First-principles data

- Ti replacing Si at the (131) twin boundary in C54-phase TiSi2, one antisite atom per 0.73 nm², with a the shortest axis and c the longest: RPBE (remark: not checked against measurements) embrittling potency per antisite atom in the Rice-Wang model, in the sign convention negative = embrittler and positive = cohesion enhancer, for the most stable site on either fracture surface -0.04 eV
- gas-phase reaction AlCl2(NHEt) → AlCl2(NH2) + C2H4: PBE0-D3(BJ) (remark: not checked against measurements) ΔH_rxn at 298 K 78.6 kJ/mol, reaction entropy at 298 K and 1 bar 150 J/(mol K)
- Pt adatom on Pt(111), 3% biaxial compression: RPBE (remark: not checked against measurements) lowest-barrier direction's hop activation energy 0.253 eV
- Hf replacing Ga, plus added H, near the interface of an amorphous Al2O3 layer on amorphous InGaZnO4, 3.8 Å deep in a-InGaZnO4, measured from interface 1: DFT-HSE06 (remark: one site in one model) total spin magnetisation in charge state 0 0.00 μB
- oxidative attack of aqueous HO2⁻ on the Si–Ge bond of the Si(GeH3)3–GeH3 cluster model of SiGe, 3 extra explicit H2O, [etchant] = 1 M, multistep oxidation pathway: ωB97M-V/C-PCM//B3LYP-D4 (remark: this method missed its lab check; the change with temperature is unreliable; ωB97M-V's barriers for Ge and SiGe are far above those from measured etch rates) per-bond log10 TST rate (rate in s⁻¹) for 1 M etchant at T = 80 °C 1.9
- gas-phase reaction [Hf(NHMe)4]2 → 2 Hf(NHMe)4: a collision-limit estimate on ωB97M(2)//PBE0-D3(BJ) (remark: not checked against measurements) log10 of the upper limit to the high-pressure-limit rate constant (s⁻¹) at 200 °C 2.1, log10 of the upper limit to the high-pressure-limit rate constant (s⁻¹) at 300 °C 5.6, log10 of the upper limit to the high-pressure-limit rate constant (s⁻¹) at 400 °C 8.0
- N2H4* dissociation to 2 NH2* on Rh(111): harmonic transition-state theory on rev-vdW-DF2 (remark: this method missed its lab check on barriers) log10(k_f/s⁻¹) at 200 °C 9.8, log10(k_f/s⁻¹) at 300 °C 10.4, log10(k_f/s⁻¹) at 400 °C 10.8, log10 k_b (s⁻¹ per site, unit coverages) at 300 °C -1.4, base-10 logarithm of the reactive sticking coefficient at 300 °C 0.0
- amorphous InGaZnO4 (cooled at 3 K/ps), O atom (bonded to 2 In, 1 Ga and 2 Zn; to 2 In, 1 Ga and 1 Zn without the defect; 2.43 Å from the defect) at an O vacancy (charge +2; the missing O was bonded to 1 In, 1 Ga and 2 Zn; nearest metals Zn at 2.1 Å, Zn at 2.2 Å, Ga at 2.2 Å, In at 2.3 Å and Ga at 2.9 Å): DFT-r2SCAN (remark: not checked against measurements; a learned potential made the glass; without the cell's charged background, about 0.2 eV higher per unit of positive charge; with the core hole its sign may differ) O 1s XPS binding energy shift (initial-state approximation) referenced to the mean of all O sites in the defect-free film 0.28 eV, initial-state O 1s core-level shift (CLS) from the same atom's binding energy in the pristine structure 0.27 eV
- diamond cubic Si [Fd-3m], C on Si's site next to interstitial F, charge 0, spin 1/2, about Cs symmetry, nucleus: Si with 1 F at 1.75 Å and 3 Si at 2.33 Å, 3.54 Å from the atom with the most spin: PBEsol on HSE06 geometries (remark: this charge is never the stable one; probably depends on the cell's size; the isotropic part lacks core polarization) ²⁹Si isotropic hf coupling (A_xx + A_yy + A_zz)/3 -27.0 MHz, ²⁹Si anisotropic hyperfine parameter b (with A∥ = a + 2b) -0.96 MHz
- amorphous TiO2 with 4.1 OH/nm², reaction Ru(tmm)(CO)3 → Ru(tmm)(CO)2* + CO (Ru(tmm)(CO)3 = tricarbonyl(trimethylenemethane)ruthenium) at a full inhibitor layer of bis(dimethylamino)dimethylsilane (bound by SiMe2(NMe2)2 + H* → SiC4H12N* + C2H7N; 2.0 per nm²), less one molecule per cell,, lateral cell area: 1.46 nm²: r2SCAN+rVV10 (remark: one patch of a glass that a learned potential made) Ru–O distance of the forming or breaking bond in the activated complex 2.62 angstrom, Ru–C distance of the forming or breaking bond in the activated complex 2.69 angstrom
- a-InGaO (In:Ga = 1:1), Ga atom (bonded to 4 O at 1.83 to 1.87 Å) (the lower in coupling of 2 such), quenched structure 3, no defects: DFT-r2SCAN (remark: such values missed their lab check; a learned potential made the glass) quadrupole interaction constant C_Q of the ⁷¹Ga nucleus -3.5 MHz, electric-field-gradient (EFG) asymmetry η 0.43
- the gas-phase ion-pair formation e⁻ + GeMeBr3 → GeBr3⁻ + CH3⁺ + e⁻: CCSD(T)//ωB97X-D3(BJ) (remark: not checked against measurements) thermodynamic energy threshold E_thr at 0 K 9.20 eV
- Cl–Rb pair (neutral atoms, isolated), putative electronic ground state: scalar-relativistic r2SCAN energy of the highest occupied orbital at an internuclear distance of 1.1 Å -2.67 eV, energy of the highest occupied orbital at an internuclear distance of 1.2 Å -2.82 eV, energy of the highest occupied orbital at an internuclear distance of 1.3 Å -2.76 eV, energy of the highest occupied orbital at an internuclear distance of 1.4 Å -2.64 eV, energy of the highest occupied orbital at an internuclear distance of 1.5 Å -2.65 eV, energy of the highest occupied orbital at an internuclear distance of 1.6 Å -2.39 eV
- fluorine interstitial (F_i) in amorphous In-Zn oxide with In:Zn = 1:1, site where it relaxes to a fluoride ion in the -1 charge state, F coordinated to two Zn (2.10, 2.11 Å) and one In (2.29 Å), Fermi level at the CBM, referenced to ½F2: DFT-r2SCAN (remark: a learned potential made the glass; not checked against measurements; one site in one model) formation energy of the defect in the -1 charge state -2.54 eV
- zinc-blende GeSi, tungsten atom occupying a germanium lattice site: DFT-HSE06 (remark: spin-orbit coupling matters here, and is left out; less sure for a partly filled d or f shell) ε(-/0) − E_v 0.80 eV, E_c − ε(-/0) 0.29 eV
- B in place of one Ti atom 1.3 Å below the Al-terminated Al3Ti(110) surface, B relaxes off the site: BEEF-vdW on rescaled rev-vdW-DF2 geometries (remark: the same calculation in rev-vdW-DF2 missed its lab check on pure metals; metastable, as a structure with a displaced host atom lies lower) E_subst for B replacing Ti, with μ(B) = E(BH3, gas) − (3/2)E(H2, gas) and μ(Ti) = E(solid Ti) per atom 2.42 eV, impurity segregation energy, E(this site) − E(same site type 4.0 Å deep) 0.02 eV
- gaseous YFCl2, name: dichlorofluoroyttrium: ωB97M-V without VV10//ωB97X-D3(BJ) μ_tot 0.56 D
- TiNCl2(ads) on TiN(100) with N/Ti termination: rev-vdW-DF2 d_min(Ti–N), adsorbate Ti to surface N 1.99 angstrom, shortest Ti_ads–Ti_surf distance 2.75 angstrom, d_min(Cl–Ti), adsorbate Cl to surface Ti 2.64 angstrom, d_min(N–Ti), adsorbate N to surface Ti 1.89 angstrom, Ti-Cl bond length of the adsorbed species 2.35 angstrom, Ti-N bond length of the adsorbed species 1.72 angstrom
- NHNH* dissociation to 2 NH* on Mo(111): RPBE//rev-vdW-DF2 activation barrier relative to the adsorbed reactant 0.43 eV, transition-state energy relative to the gas-phase reactant -1.79 eV
- Nb [Im-3m], freestanding (110) thin film (t = 0.94 nm), 4 monolayers, 300 K, transport along [001]: PBEsol on rescaled r2SCAN geometries (remark: not checked against measurements) G_ball/W 20.3 G₀/nm, area-specific ballistic conductance G_bal/A 1.69 ×10¹⁵ S/m², ballistic conductance per area normalized to the bulk value 0.856, relative conductivity σ/σ_bulk (constant-τ approximation, same τ for both) 0.799
- alpha-Al2O3, germanium atom occupying an aluminum lattice site, charge 0, spin 1/2, about C3 symmetry, nucleus: O with 4 Al at 1.84 to 1.99 Å, 4.18 Å from the atom with the most spin, mean of 3 alike: PBEsol on HSE06 geometries (remark: this charge is never the stable one) isotropic ¹⁷O hyperfine constant A_iso -7.09 MHz, anisotropic part b of the ¹⁷O hyperfine interaction (A∥ = a_iso + 2b) -0.92 MHz, ¹⁷O NQCC 2.06 MHz, spin-up minus spin-down electron count in the atom's Voronoi cell 0.006 electrons
- methylated amorphous SiO2 with 2.8 Si-CH3/nm² and 1.4 OH/nm² (model of SiOCH), reaction O-H* + MoCl5 → O-MoCl4* + HCl at a full inhibitor layer of butylphosphonic acid (bound by BuPO3H2 + OH* → PC4H10O3* + H2O; 0.7 per nm²), lateral cell area: 1.45 nm²: r2SCAN+rVV10 (remark: one patch of a glass that a learned potential made; the slab may have a lower form) H–Cl distance of the forming or breaking bond in the activated complex 1.47 angstrom, Mo–O distance of the forming or breaking bond in the activated complex 2.01 angstrom, O–H distance of the forming or breaking bond in the activated complex 1.33 angstrom, Mo–Cl distance of the forming or breaking bond in the activated complex 2.64 angstrom
- bare W(110), ordered monolayer of the carboxylic acid C13H26O2 (R-COOH → RCOO* + ½ H2, R = dodecyl), 4.72 molecules per nm², 1 per cell: rev-vdW-DF2 (remark: this kind of calculation missed its lab check; such tilts were far too large) chain tilt angle from the surface normal 32 degrees
- AlN [P6_3mc], ordered alloy formed by replacing 1 out of every 8 Al atoms with Be, wurtzite, charge-neutral Al7BeN8 supercell, space group P3m1, uniaxial tension along [0001], other stress components relaxed: DFT-r2SCAN (remark: not checked against measurements; earlier instabilities weren't tested; the crystal gives way abruptly) ideal tensile strength σ_ideal at the first Cauchy stress maximum 32.2 GPa, nominal tensile strain at the stress maximum 11.2 %
- Mg–Ti pair (neutral atoms, isolated), head-on impact, CM-frame energies, lowest electronic state obtained: scalar-relativistic CCSD(T) (remark: not checked against measurements) classical turning point at 1 eV 2.347 angstrom, classical turning point at 3 eV 1.961 angstrom, classical turning point at 10 eV 1.517 angstrom, classical turning point at 30 eV 1.204 angstrom, classical turning point at 100 eV 0.907 angstrom, classical turning point at 300 eV 0.628 angstrom
- HfO2 [Pca2_1], tungsten interstitial: DD-RSH-CAM d_min(W–O), q = +6 1.81 angstrom, d_min(W–O), q = +5 1.84 angstrom, d_min(W–O), q = +4 1.93 angstrom, d_min(W–O), q = +3 2.01 angstrom, d_min(W–O), q = +2 2.03 angstrom, d_min(W–O), q = +1 2.08 angstrom
- bare Cu(111), reaction [C4H9O3P]H* + Hf(OtBu)4 → [C4H9O3P]Hf(OtBu)3* + tBuOH (Hf(OtBu)4 = tetrakis(tert-butoxo)hafnium) at a full inhibitor layer of butylphosphonic acid (bound by BuPO3H2 → PC4H10O3* + ½ H2; 5.4 per nm²), less one molecule per cell,, 1.48 nm² cell: optB88-vdW//r2SCAN+rVV10 (remark: not checked against measurements; a chelated product may be lower; a product has no bond to the surface, and might desorb; the reference layer relaxed to a lower form) reaction energy from the separated reactants to the adsorbed products 0.42 eV
- the gas-phase ligand exchange WH2Cp2 + Zn(C2H5)2 → WH(C2H5)Cp2 + ZnH(C2H5): ωB97X-D3(BJ) length of the newly formed W–C bond in the first product 2.24 angstrom, first-product Mayer bond order for the newly created W–C bond 0.96, q_Hirshfeld(W) in product 1 0.26 e, length of the newly formed Zn–H bond in the second product 1.54 angstrom, MBO of the newly formed Zn–H bond in product 2 0.94, charge on the zinc centre in the second product by Hirshfeld partitioning 0.41 e
- hydroxylated m-ZrO2(-111) with 4.5 × 10¹⁴ bridging OH/cm², reaction [C4H8O]H* + Hf(NMe2)4 → [C4H8O]Hf(NMe2)3* + HNMe2 (Hf(NMe2)4 = tetrakis(dimethylamido)hafnium) at a full inhibitor layer of butanal (bound by butanal + H* → C4H9O*; 3.0 per nm²), at a gas pressure of 10 Pa, in a 1.33 nm² simulation cell: transition-state theory on rev-vdW-DF2//r2SCAN+rVV10 (remark: not checked against measurements; from a constrained structure, not a true saddle; the top may be a constrained point on the way into the layer; with estimated vibrations) log10(r_net / s⁻¹) per site at 150 °C, competing reactions neglected -11.4, log10(r_net / s⁻¹) per site at 250 °C, competing reactions neglected -10.7, log10(r_net / s⁻¹) per site at 350 °C, competing reactions neglected -10.1
- reaction GaCl3(CO)(g) + e⁻ → GaCl2(CO)⁺(g) + Cl⁻(g) + e⁻: CCSD(T)//ωB97X-D3(BJ) (remark: not checked against measurements) thermodynamic energy threshold E_thr at 0 K 8.22 eV
- gas-phase dissociative ionization e⁻ + ReO2Me → ReO2⁺ + CH3 + 2 e⁻: PBE0-D3(BJ)//ωB97X-D3(BJ) (remark: not checked against measurements; a ground state's spin is unsure) thermodynamic energy threshold E_thr at 0 K 12.62 eV
- B2 NiAl, tin atom occupying an aluminum lattice site: RPBE (remark: not checked against measurements) defect relaxation volume 8.1 Å^3, biaxial strain coefficient of the formation energy, (001) plane, tensile strain positive -52 meV/%, dE_f/dε (uniaxial stress ∥ [100], tensile ε > 0) -16 meV/%